{"formula": "Ta₂NbMoCo₁₂", "sg": "C2", "case": "neutral Ta vacancy (V_Ta), periodic cell with 32 atoms", "xc": "GGA-PBEsol", "density of electronic states g(E) within roughly 0.4 eV on either side of the Fermi level [states/eV per atom]": 1.175, "spin polarization near EF [%]": -28.14, "net spin magnetic moment per cell [Bohr magnetons]": 15.77, "largest atomic spin magnetic moment [Bohr magnetons]": 1.198}
{"formula": "TaNb₂W₁₃", "sg": "Amm2", "xc": "r2SCAN meta-GGA", "mean interatomic distance between niobium and its 8 nearest neighbouring atoms [angstrom]": 2.780}
{"formula": "CoAuIn₃", "sg": "P3m1", "xc": "r2SCAN meta-GGA", "a-axis lattice constant [angstrom]": 4.517, "cell parameter along the c axis [angstrom]": 5.527, "theoretical density [g/cm3]": 10.21, "mean NN distance [angstrom]": 2.701, "shortest interatomic distance d_min [angstrom]": 2.649}
{"formula": "Pt₂AuZn₆", "sg": "C2/m", "case": "Ag at the Zn position (Ag_Zn) (next to 3 Au, 4 Pt and 5 Zn), site fraction 1/24", "xc": "GGA-PBEsol", "density of electronic states g(E) within roughly 0.4 eV on either side of the Fermi level [states/eV per atom]": 0.265}
{"formula": "PdZrAs2", "sg": "P4/nmm", "case": "(100) surface, 7.7 Å film", "xc": "GGA-PBEsol", "γ_surf [J/m2]": 1.43}
{"formula": "Sc3MoO6", "sg": "R-3", "xc": "r2SCAN meta-GGA", "largest atomic spin magnetic moment [Bohr magnetons]": 1.891}
{"formula": "TaMoS3Se", "sg": "Cm", "case": "sheet, 3 layers", "xc": "MVS", "calculated bandgap energy [eV]": 0.00}
{"formula": "Hf2ZrRu9C3", "sg": "P-3m1", "xc": "GGA-PBEsol", "ΔEf [eV per atom]": -0.38}
{"formula": "CsRbBr2F2", "sg": "I4mm", "case": "(100) surface, 10.4 Å film", "xc": "r2SCAN meta-GGA", "γ_surf [J/m2]": 0.26}
{"formula": "RuCo₂PtSi₂", "sg": "P4mm", "xc": "GGA-PBEsol", "density of electronic states g(E) within roughly 0.4 eV on either side of the Fermi level [states/eV per atom]": 0.881, "spin polarization near EF [%]": -11.33, "largest atomic spin magnetic moment [Bohr magnetons]": 0.596}
{"formula": "Hf₄PtGa₃", "sg": "Pmm2", "xc": "DFT-LDA", "density of electronic states g(E) within roughly 0.4 eV on either side of the Fermi level [states/eV per atom]": 0.594}
{"formula": "Na₂ZrF₆", "sg": "P3̄1m", "case": "neutral Zr antisite on the Na site (Zr_Na), periodic cell with 27 atoms", "xc": "r2SCAN meta-GGA", "remark": "doubtful", "largest atomic spin magnetic moment [Bohr magnetons]": 0.810}